Simulation summary

wurtzite-structure Al0.67Sc0.33N with 8.33% of its cation sites occupied by Gd, unstressed single-domain crystal, disorder represented by a single Al28Sc16Gd4N48 quasirandom cell by r2SCAN+rVV10 (remark: not checked against measurements) -> e33 2.50 C/m2, e31 -0.70 C/m2, e15 -0.30 C/m2, thin-film piezoelectric stress constant e31,f (clamped) -2.32 C/m2
Gd-doped polar orthorhombic ZrO2 (Pca2₁) with Gd on 6.25% of cation sites and charge-compensating vacancies on 1.56% of O sites, no applied stress, random alloy modelled by one Zr30Gd2O63 SQS, single-domain, axis convention: 1 the longest axis, 3 parallel to P on the fluorite-referenced branch by r²SCAN (remark: not checked against measurements) -> e33 -1.01 C/m2, e31 -1.07 C/m2, e32 -1.62 C/m2, e15 -0.09 C/m2, e24 0.84 C/m2
polar orthorhombic ZrO2 (space group Pca2_1) with 12.5% of the cations replaced by V and 6.25% of the anions replaced by N, no applied stress, random alloy modelled by one Zr28V4O60N4 SQS, single-domain, axis convention: 1 the longest axis, 3 parallel to P on the fluorite-referenced branch by HSE06 (remark: not checked against measurements; the polar phase is strongly distorted; a more distorted form of the stress-free polar phase is lower) -> e33 -1.57 C/m2, e31 -2.26 C/m2, e32 -1.17 C/m2, e15 -0.38 C/m2, e24 0.72 C/m2
GaN (wurtzite), Sc content 41.7% of all cation sites, adjacent basal planes filled in turn by Sc, no applied stress or strain, Ga28Sc20N48 cell, mono-domain by HSE06 (remark: not checked against measurements) -> e33 1.08 C/m2, e31 -0.36 C/m2, e15 -0.31 C/m2, thin-film piezoelectric stress constant e31,f (clamped) -0.83 C/m2
wurtzite-structure Al0.83Sc0.17N with 4.17% of its cation sites occupied by Lu, unstressed single-domain crystal, disorder represented by a single Al38Sc8Lu2N48 quasirandom cell by r²SCAN (remark: not checked against measurements) -> e33 1.91 C/m2, e31 -0.66 C/m2, e15 -0.28 C/m2, thin-film piezoelectric stress constant e31,f (clamped) -1.52 C/m2
polar orthorhombic ZrO2 (space group Pca2_1) with 6.25% of the cations replaced by Y and 6.25% by Nb, (001) film, -2% biaxial strain, Zr28Y2Nb2O64 SQS cell, single domain, axis 1 = long axis, axis 3 ∥ P (fluorite reference) by GGA-PBEsol (remark: not checked against measurements) -> e33 -0.92 C/m2, e31 -0.85 C/m2, e32 -1.86 C/m2, e15 -0.04 C/m2, e24 0.96 C/m2
polar orthorhombic (Pca21) Hf0.5Zr0.5O2 with S on 3.12% of the anion sites, stress-free, one quasi-random Hf16Zr16O62S2 cell, single domain, axis 1 the long one and 3 along the polarization as counted from fluorite by r²SCAN (remark: not checked against measurements) -> e33 -1.42 C/m2, e31 -1.66 C/m2, e32 -1.71 C/m2, e15 -0.26 C/m2, e24 0.71 C/m2
wurtzite-structure GaN with 8.33% of its cation sites occupied by Lu, (0001) film, equibiaxial strain +2%, one SQS realization (Ga44Lu4N48), single polarization domain by LDA (remark: not checked against measurements) -> e33 1.42 C/m2, e31 -0.35 C/m2, e15 -0.20 C/m2, thin-film piezoelectric stress constant e31,f (clamped) -0.83 C/m2
wurtzite-type AlN with magnesium substituted on 16.7% and tantalum on 8.33% of the cation sites, unstressed single-domain crystal, disorder represented by a single Al36Mg8Ta4N48 quasirandom cell by r2SCAN+rVV10 (remark: not checked against measurements) -> e33 1.81 C/m2, e31 -0.57 C/m2, e15 -0.28 C/m2, thin-film piezoelectric stress constant e31,f (clamped) -1.29 C/m2
Ni-doped polar orthorhombic HfO2 (Pca2₁) with Ni on 6.25% of cation sites and charge-compensating vacancies on 3.12% of O sites, no applied stress, random alloy modelled by one Hf30Ni2O62 SQS, single-domain, axis convention: 1 the longest axis, 3 parallel to P on the fluorite-referenced branch by GGA-PBEsol (remark: not checked against measurements) -> e33 -0.86 C/m2, e31 -0.97 C/m2, e32 -1.07 C/m2, e15 -0.08 C/m2, e24 0.62 C/m2
polar orthorhombic (Pca21) Hf0.5Zr0.5O2 with Al on 3.12% of the cation sites and F on 1.56% of the anion sites, stress-free, one quasi-random Zr16Hf15AlO63F cell, single domain, axis 1 the long one and 3 along the polarization as counted from fluorite by r²SCAN (remark: not checked against measurements) -> e33 -1.39 C/m2, e31 -2.12 C/m2, e32 -1.70 C/m2, e15 -0.39 C/m2, e24 0.64 C/m2
wurtzite-type AlN with strontium substituted on 4.17% and tin on 4.17% of the cation sites, unstressed single-domain crystal, disorder represented by a single Al44Sr2Sn2N48 quasirandom cell by r2SCAN+rVV10 (remark: not checked against measurements) -> e33 1.55 C/m2, e31 -0.56 C/m2, e15 -0.37 C/m2, thin-film piezoelectric stress constant e31,f (clamped) -1.04 C/m2
Si-doped wurtzite AlN with Si on 6.25% of cation sites and charge-compensating vacancies on 2.08% of cation sites, (0001) film, equibiaxial strain -1%, one SQS realization (Al44Si3N48), single polarization domain by r²SCAN (remark: not checked against measurements) -> e33 1.29 C/m2, e31 -0.62 C/m2, e15 -0.38 C/m2, thin-film piezoelectric stress constant e31,f (clamped) -0.95 C/m2
Ba-doped polar orthorhombic Hf0.5Zr0.5O2 (Pca2₁) with Ba on 3.12% of cation sites and charge-compensating vacancies on 1.56% of O sites, (111) film, 0% biaxial strain, Zr16Hf15BaO63 SQS cell, single domain, axis 1 = long axis, axis 3 ∥ P (fluorite reference) by r2SCAN+rVV10 (remark: not checked against measurements) -> e33 -1.55 C/m2, e31 -1.58 C/m2, e32 -1.80 C/m2, e15 -0.25 C/m2, e24 0.60 C/m2
wurtzite-structure AlN with 33.3% of its cation sites occupied by Er, unstressed single-domain crystal, disorder represented by a single Al32Er16N48 quasirandom cell by r2SCAN+rVV10 (remark: not checked against measurements) -> e33 2.09 C/m2, e31 -0.77 C/m2, e15 -0.37 C/m2, thin-film piezoelectric stress constant e31,f (clamped) -1.89 C/m2
polar orthorhombic Hf0.5Zr0.5O2 (space group Pca2_1) with 3.12% of the cations replaced by Al and 3.12% by Ta, no applied stress, random alloy modelled by one Hf15Zr15AlTaO64 SQS, single-domain, axis convention: 1 the longest axis, 3 parallel to P on the fluorite-referenced branch by GGA-PBEsol (remark: not checked against measurements) -> e33 -1.52 C/m2, e31 -1.91 C/m2, e32 -1.68 C/m2, e15 -0.32 C/m2, e24 0.75 C/m2
wurtzite Ga0.75Sc0.25N with Y on 8.33% of the cation sites, stress-free, one quasi-random Ga32Sc12Y4N48 cell, single domain by LDA (remark: not checked against measurements) -> e33 2.07 C/m2, e31 -0.60 C/m2, e15 -0.31 C/m2, thin-film piezoelectric stress constant e31,f (clamped) -1.76 C/m2
polar orthorhombic (Pca21) Hf0.5Zr0.5O2, (101) film at 0% biaxial strain, one quasi-random Hf16Zr16O64 cell, single domain, axis 1 the long one and 3 along the polarization as counted from fluorite by r²SCAN (remark: not checked against measurements) -> e33 -1.38 C/m2, e31 -1.86 C/m2, e32 -1.66 C/m2, e15 -0.29 C/m2, e24 0.68 C/m2
Ge-doped wurtzite Al0.75Sc0.25N with Ge on 6.25% of cation sites and charge-compensating vacancies on 2.08% of cation sites, unstressed single-domain crystal, disorder represented by a single Al32Sc12Ge3N48 quasirandom cell by r²SCAN (remark: not checked against measurements) -> e33 2.08 C/m2, e31 -0.55 C/m2, e15 -0.27 C/m2, thin-film piezoelectric stress constant e31,f (clamped) -1.52 C/m2
wurtzite-type AlN with calcium substituted on 8.33% and titanium on 8.33% of the cation sites, unstressed single-domain crystal, disorder represented by a single Al40Ca4Ti4N48 quasirandom cell by GGA-PBEsol (remark: not checked against measurements) -> e33 1.78 C/m2, e31 -0.59 C/m2, e15 -0.34 C/m2, thin-film piezoelectric stress constant e31,f (clamped) -1.35 C/m2
wurtzite-structure ZnO with 33.3% of its cation sites occupied by Mg, (0001) film, equibiaxial strain +3%, one SQS realization (Zn32Mg16O48), single polarization domain by r²SCAN (remark: not checked against measurements) -> e33 2.10 C/m2, e31 -0.50 C/m2, e15 -0.33 C/m2, thin-film piezoelectric stress constant e31,f (clamped) -2.27 C/m2
polar Pca2₁ phase of HfO2 with 6.25 cat.% Ce, (111) film, -2% biaxial strain, Hf30Ce2O64 SQS cell, single domain, axis 1 = long axis, axis 3 ∥ P (fluorite reference) by r²SCAN (remark: not checked against measurements) -> e33 -1.58 C/m2, e31 -1.38 C/m2, e32 -1.48 C/m2, e15 -0.14 C/m2, e24 0.70 C/m2
Sc-doped polar orthorhombic HfO2 (Pca2₁) with Sc on 6.25% of cation sites and charge-compensating vacancies on 1.56% of O sites, (111) film, 0% biaxial strain, Hf30Sc2O63 SQS cell, single domain, axis 1 = long axis, axis 3 ∥ P (fluorite reference) by r²SCAN (remark: not checked against measurements) -> e33 -1.07 C/m2, e31 -1.60 C/m2, e32 -1.34 C/m2, e15 -0.25 C/m2, e24 0.61 C/m2
wurtzite GaN with B on 8.33% of the cation sites, (0001) film at +1% biaxial strain, one quasi-random Ga44B4N48 cell, single domain by GGA-PBEsol (remark: not checked against measurements) -> e33 0.76 C/m2, e31 -0.29 C/m2, e15 -0.20 C/m2, thin-film piezoelectric stress constant e31,f (clamped) -0.48 C/m2
wurtzite-type GaN with zinc substituted on 16.7% and zirconium on 16.7% of the cation sites, (0001) film, equibiaxial strain +2%, one SQS realization (Ga32Zn8Zr8N48), single polarization domain by LDA (remark: not checked against measurements) -> e33 2.44 C/m2, e31 -0.41 C/m2, e15 -0.20 C/m2, thin-film piezoelectric stress constant e31,f (clamped) -1.56 C/m2
Mg-doped polar orthorhombic ZrO2 (Pca2₁) with Mg on 3.12% of cation sites and charge-compensating vacancies on 1.56% of O sites, (001) film, -2% biaxial strain, Zr31MgO63 SQS cell, single domain, axis 1 = long axis, axis 3 ∥ P (fluorite reference) by LDA (remark: not checked against measurements; functionals disagree widely) -> e33 -0.95 C/m2
polar orthorhombic Hf0.5Zr0.5O2 (space group Pca2_1) with 12.5% of the cations replaced by Al and 12.5% by Ta, no applied stress, random alloy modelled by one Hf12Zr12Al4Ta4O64 SQS, single-domain, axis convention: 1 the longest axis, 3 parallel to P on the fluorite-referenced branch by r²SCAN (remark: not checked against measurements; the polar phase is strongly distorted; functionals disagree widely) -> e33 -2.77 C/m2
wurtzite Al0.75Sc0.25N with Ga on 16.7% of the cation sites, stress-free, one quasi-random Al28Sc12Ga8N48 cell, single domain by LDA (remark: not checked against measurements) -> e33 2.20 C/m2, e31 -0.72 C/m2, e15 -0.31 C/m2, thin-film piezoelectric stress constant e31,f (clamped) -1.91 C/m2
wurtzite-type AlN with zinc substituted on 25% and hafnium on 25% of the cation sites, unstressed single-domain crystal, disorder represented by a single Al24Zn12Hf12N48 quasirandom cell by GGA-PBEsol (remark: not checked against measurements) -> e33 3.10 C/m2, e31 -0.57 C/m2, e15 -0.29 C/m2, thin-film piezoelectric stress constant e31,f (clamped) -2.70 C/m2
polar orthorhombic (Pca21) HfO2, (101) film at +2% biaxial strain, single domain, axis 1 the long one and 3 along the polarization as counted from fluorite by r²SCAN (remark: not checked against measurements) -> e33 -1.49 C/m2, e31 -2.81 C/m2, e32 -1.64 C/m2, e15 -0.45 C/m2, e24 0.62 C/m2
polar orthorhombic (Pca21) HfO2 with La on 6.25% of the cation sites, Sc on 6.25% of the cation sites and compensating vacancies on 3.12% of the O sites, stress-free, one quasi-random Hf28La2Sc2O62 cell, single domain, axis 1 the long one and 3 along the polarization as counted from fluorite by HSE06 (remark: not checked against measurements) -> e33 -1.43 C/m2, e31 -1.65 C/m2, e32 -1.56 C/m2, e15 -0.30 C/m2, e24 0.41 C/m2
wurtzite-type GaN with zinc substituted on 4.17% and zirconium on 4.17% of the cation sites, unstressed single-domain crystal, disorder represented by a single Ga44Zn2Zr2N48 quasirandom cell by r2SCAN+rVV10 (remark: not checked against measurements) -> e33 0.92 C/m2, e31 -0.46 C/m2, e15 -0.31 C/m2, thin-film piezoelectric stress constant e31,f (clamped) -0.71 C/m2